compound & space group & functional & result \\
\hline
C19H14FN3O3 & P-1 & r2SCAN+rVV10 & mean Bader charge on carbon atoms 0.21 e; mean Bader charge on hydrogen atoms 0.10 e; mean Bader charge on oxygen atoms -0.78 e; mean Bader charge on nitrogen atoms -0.80 e; mean Bader charge on fluorine atoms -0.70 e \\
ZrPd4In3 & P4/mmm & r²SCAN & mean Bader charge on zirconium atoms 1.73 e; mean Bader charge on palladium atoms -0.80 e; mean Bader charge on indium atoms 0.49 e \\
ZrZn2Ga3 & Cmmm & r²SCAN & mean Bader charge on zirconium atoms 1.27 e; mean Bader charge on zinc atoms -0.07 e; mean Bader charge on gallium atoms -0.38 e \\
Tl2AgPbBr6 & P2_1/c & r2SCAN+rVV10 & mean Bader charge on thallium atoms 0.71 e; mean Bader charge on silver atoms 0.62 e; mean Bader charge on lead atoms 1.22 e; mean Bader charge on bromine atoms -0.54 e \\
SrMg2In6 & Immm & r²SCAN & mean Bader charge on strontium atoms 1.40 e; mean Bader charge on magnesium atoms 1.49 e; mean Bader charge on indium atoms -0.73 e \\
Y4RuZn & C2/c & r²SCAN & mean Bader charge on yttrium atoms 1.18 e; mean Bader charge on ruthenium atoms -2.54 e; mean Bader charge on zinc atoms -2.17 e \\
TiAu9 & C2/m & r²SCAN & mean Bader charge on titanium atoms 1.62 e; mean Bader charge on gold atoms -0.18 e \\
Rb2Te2 & P-62m & r2SCAN+rVV10 & mean Bader charge on rubidium atoms 0.78 e; mean Bader charge on tellurium atoms -0.78 e \\
NbGaAl & Cmcm & r²SCAN & mean Bader charge on niobium atoms 0.42 e; mean Bader charge on gallium atoms -0.62 e; mean Bader charge on aluminum atoms 0.20 e \\
Pr2ZnPdO6 & P2_1/c & r²SCAN & mean Bader charge on praseodymium atoms 2.23 e; mean Bader charge on zinc atoms 1.39 e; mean Bader charge on palladium atoms 1.42 e; mean Bader charge on oxygen atoms -1.21 e \\
AsP & P3m1 & r2SCAN+rVV10 & mean Bader charge on arsenic atoms 0.19 e; mean Bader charge on phosphorus atoms -0.19 e \\
AgVF5 & C2/c & r2SCAN+U & mean Bader charge on silver atoms 0.88 e; mean Bader charge on vanadium atoms 2.43 e; mean Bader charge on fluorine atoms -0.66 e \\
Rb5LiSb2 & P6_3/mmc & r2SCAN+rVV10 & mean Bader charge on rubidium atoms 0.69 e; mean Bader charge on lithium atoms 0.84 e; mean Bader charge on antimony atoms -2.15 e \\
Hf2SbAs & R3m & r²SCAN & mean Bader charge on hafnium atoms 1.56 e; mean Bader charge on antimony atoms -1.32 e; mean Bader charge on arsenic atoms -1.81 e \\
CsAuSe & Cmcm & r2SCAN+rVV10 & mean Bader charge on cesium atoms 0.80 e; mean Bader charge on gold atoms -0.17 e; mean Bader charge on selenium atoms -0.63 e \\
MnV3S8 & P63mc & r²SCAN & mean Bader charge on manganese atoms 1.33 e; mean Bader charge on vanadium atoms 1.59 e; mean Bader charge on sulfur atoms -0.76 e \\
agmantinite (Ag2MnSnS4) & - & r²SCAN & mean Bader charge on silver atoms 0.44 e; mean Bader charge on manganese atoms 1.23 e; mean Bader charge on tin atoms 1.59 e; mean Bader charge on sulfur atoms -0.93 e \\
Ag5AsO6 & C2/m & r²SCAN & mean Bader charge on silver atoms 0.75 e; mean Bader charge on arsenic atoms 2.76 e; mean Bader charge on oxygen atoms -1.09 e \\
ZrRuPtIn & F-43m & r²SCAN & mean Bader charge on zirconium atoms 1.73 e; mean Bader charge on ruthenium atoms -0.83 e; mean Bader charge on platinum atoms -1.43 e; mean Bader charge on indium atoms 0.53 e \\
BiCuO2 & Immm & r²SCAN & mean Bader charge on bismuth atoms 1.88 e; mean Bader charge on copper atoms 0.57 e; mean Bader charge on oxygen atoms -1.22 e \\
MnVO4 & C2/m & r2SCAN+U & mean Bader charge on manganese atoms 1.89 e; mean Bader charge on vanadium atoms 2.34 e; mean Bader charge on oxygen atoms -1.06 e \\
V2NiPd8 & C2/m & r²SCAN & mean Bader charge on vanadium atoms 1.22 e; mean Bader charge on nickel atoms 0.34 e; mean Bader charge on palladium atoms -0.35 e \\
MnPdAu4 & C2/m & r²SCAN & mean Bader charge on manganese atoms 1.07 e; mean Bader charge on palladium atoms -0.09 e; mean Bader charge on gold atoms -0.24 e \\
As2Te2S & P-1 & r2SCAN+rVV10 & mean Bader charge on arsenic atoms 0.36 e; mean Bader charge on tellurium atoms -0.05 e; mean Bader charge on sulfur atoms -0.61 e \\